{"compound": "thermal ALD of HfN on Hf/N-terminated HfN(100) from Hf(N(CH3)2)3Cp, then N2H4", "system": "doses: 10 Pa for 2 s then 100 Pa for 10 s, with 5 s purges", "method": "a mean-field microkinetic model on rev-vdW-DF2 (worse than guessing on published processes)", "remark": "this model missed its lab check; the model lacks some of a nitride's states, so a lack of growth may be false; growth from the precursor alone may be false; the model has no sink for the precursor's carbon, so any that stays limits growth; saturation is unsure, as dense layers rebuild the surface; no growth of HfN; that may be false, as this functional puts deposition too far uphill", "net Hf gain per ALD cycle at a substrate temperature of 100 °C [atoms/nm²]": 0.00, "net N gain per ALD cycle at a substrate temperature of 100 °C [atoms/nm²]": 0.00, "net Hf gain per ALD cycle at a substrate temperature of 200 °C [atoms/nm²]": 0.00, "net N gain per ALD cycle at a substrate temperature of 200 °C [atoms/nm²]": 0.00, "net Hf gain per ALD cycle at a substrate temperature of 300 °C [atoms/nm²]": 0.046, "net N gain per ALD cycle at a substrate temperature of 300 °C [atoms/nm²]": 0.062}